Calculated properties

- Si(001)-2×1:H (otherwise fully H-covered) at +1.5% in-plane strain, reaction Cl* + H* → HCl(g) (recombinative desorption; both atoms leave one Si atom) with both atoms from the first of two neighbouring top atoms that aren't dimerised (SiH-Cl and SiH-H), 2.44 nm² surface cell: HSE06-D3(BJ)//r2SCAN+rVV10 (remark: r2SCAN+rVV10 missed its lab check on barriers) ΔE‡ 2.72 eV, reverse activation energy from the adsorbed products 0.54 eV
- amorphous SiO2 with 4.1 F per nm², etch step (*O)SiF3 + CHF3(g) → *OCHF2 + SiF4(g) (CHF3 breaking the last Si-O back bond; once the site has reacted with 1 HF), at the Si that starts bonded to F at 1.56, F at 1.57, F at 1.57 and O at 1.61 Å, whose 1.61 Å bond breaks, 1.45 nm² cell: HSE06-D3(BJ)//r2SCAN+rVV10 with a CCSD(T) cluster correction (remark: r2SCAN+rVV10 missed its lab check on barriers; one patch of a glass that a learned potential made; one site of one small amorphous model; the surface is metastable, as it has a lower form) ΔE‡ relative to the adsorbed reactants 2.73 eV, TS energy relative to isolated reactants 2.56 eV, reverse activation energy relative to the adsorbed products 2.80 eV, overall energy barrier (largest increase from any state to a subsequent one, including desorption) 2.73 eV